DFT results

At the r2SCAN+rVV10 level, the (0001) surface plane of Ir2Os4La3 (P-3m1) shows a work function Φ of 2.66 eV.

At the r2SCAN+rVV10 level, Bi4Ti3Cs2Se (R-3m) (spin-unpolarized) shows a ρ_calc of 7.25 g cm⁻³, an energy of cohesion of 3.47 eV/atom and a DOS at EF of 0.527 per eV per atom.

According to r2SCAN+U+rVV10, without spin-orbit coupling, over all directions, TaNi2Na3O6 (C2/m) has an electron effective mass of 3.33 m₀.

According to HSE06, YTm2SiO5N (Cmc21) (remark: 4f levels left out) has a theoretical minimum direct band gap of 5.85 eV and a theoretical band gap with SOC of 5.69 eV.

At the r2SCAN+U level, IrNiBa2O6 (P3m1) shows a formation energy per atom of -1.98 eV/atom.

At the r2SCAN level, Ni13Co20Tm15 (F-43m) (remark: 4f moments left out) shows a magnetization M of 0.51 Bohr magnetons per atom.

According to r2SCAN+U, lithium metavanadate (R-3) has a shear elastic modulus of 56 GPa and a modulus of elasticity of 141 GPa.

At the r2SCAN level, Co2CuBeSi4 (R-3m) shows a mean atomic volume of 12.0 Å3/atom.